Formula  System  Method  Remark  Result
exchange reaction Ta(CH3)2Br3(g) + Al(CH3)3(g) → Ta(CH3)3Br2(g) + Al(CH3)2Br(g)  -  PW6B95-D3(BJ)//ωB97X-D3(BJ)  not checked against measurements  reaction enthalpy at 298 K -16.6 kJ/mol
exchange reaction AlH(C2H5)2(g) + BH3(g) → AlH2(C2H5)(g) + BH2CH2CH3(g)  -  PW6B95-D3(BJ)//ωB97X-D3(BJ)  not checked against measurements  reaction enthalpy at 298 K -22.2 kJ/mol
protolytic elimination of HF from Rh(CH3O)2F4 + CH3OH to form Rh(CH3O)3F3 in the gas phase  -  r2SCAN-D4//ωB97X-D3(BJ)  the same calculation in ωB97M-V missed its lab check on transition metals' reaction enthalpies  reaction enthalpy at 298 K -36.8 kJ/mol
the gas-phase protolysis RhCl(PF3)2 + (CH3)2NNH2 → Rh(CH3N(CH3)NH)(PF3)2 + HCl  -  PBE0-D3(BJ)//ωB97X-D3(BJ)  the same calculation in ωB97M-V missed its lab check on transition metals' reaction enthalpies  reaction enthalpy at 298 K -18.6 kJ/mol
formation of RhH(GeH3)Cl(PF3) from RhCl(PF3) and GeH4 by gas-phase oxidative addition  -  r2SCAN-D4//ωB97X-D3(BJ)  the same calculation in ωB97M-V missed its lab check on transition metals' reaction enthalpies  reaction enthalpy at 298 K -206.5 kJ/mol
gas-phase ligand substitution of MoI4 with SiH3N(CH3)2, giving Mo(N(CH3)2)I3 and releasing SiH3I  -  PBE0-D3(BJ)//ωB97X-D3(BJ)  not checked against measurements  reaction enthalpy at 298 K -13.2 kJ/mol
protolytic elimination of HCl from WO2Cl2 + H2O2 to form WO2(OOH)Cl in the gas phase  -  CCSD(T)//ωB97X-D3(BJ)  the same calculation in ωB97M-V missed its lab check on transition metals' reaction enthalpies  reaction enthalpy at 298 K 5.3 kJ/mol
the gas-phase protolysis Hf(CH3O)3I + HI → Hf(CH3O)2I2 + CH3OH  -  ωB97M-V//ωB97X-D3(BJ)  this method missed its lab check on transition metals' reaction enthalpies  reaction enthalpy at 298 K -6.2 kJ/mol; Gibbs energy of reaction at 100 °C and 1 bar -10.0 kJ/mol; Gibbs energy of reaction at 200 °C and 1 bar -11.5 kJ/mol; Gibbs energy of reaction at 300 °C and 1 bar -13.0 kJ/mol; Gibbs energy of reaction at 400 °C and 1 bar -14.5 kJ/mol
gas-phase protolysis MoH2(EtCp)2 + HI → MoH2(EtCp)I + EtCpH  EtCpH: 1-ethylcyclopentadiene  r2SCAN-D4//ωB97X-D3(BJ)  the same calculation in ωB97M-V missed its lab check on transition metals' reaction enthalpies  reaction enthalpy at 298 K 118.4 kJ/mol
protolytic elimination of HF from WO(CH3O)F3 + CH3OH to form WO(CH3O)2F2 in the gas phase  -  ωB97M-V//ωB97X-D3(BJ)  this method missed its lab check on transition metals' reaction enthalpies  reaction enthalpy at 298 K 11.8 kJ/mol; Gibbs energy of reaction at 100 °C and 1 bar 21.1 kJ/mol; Gibbs energy of reaction at 200 °C and 1 bar 23.7 kJ/mol; Gibbs energy of reaction at 300 °C and 1 bar 26.2 kJ/mol; Gibbs energy of reaction at 400 °C and 1 bar 28.6 kJ/mol
the gas-phase protolysis TiCl3I + HI → TiCl2I2 + HCl  -  ωB97M-V//ωB97X-D3(BJ)  this method missed its lab check on transition metals' reaction enthalpies  reaction enthalpy at 298 K 14.6 kJ/mol; Gibbs energy of reaction at 100 °C and 1 bar 15.2 kJ/mol; Gibbs energy of reaction at 200 °C and 1 bar 15.7 kJ/mol; Gibbs energy of reaction at 300 °C and 1 bar 16.2 kJ/mol; Gibbs energy of reaction at 400 °C and 1 bar 16.9 kJ/mol
gas-phase reaction of MoOCl3 with (CH3)2NNH2 giving MoO(CH3N(CH3)NH)Cl2 and HCl  -  PBE0-D3(BJ)//ωB97X-D3(BJ)  the same calculation in ωB97M-V missed its lab check on transition metals' reaction enthalpies  reaction enthalpy at 298 K -48.3 kJ/mol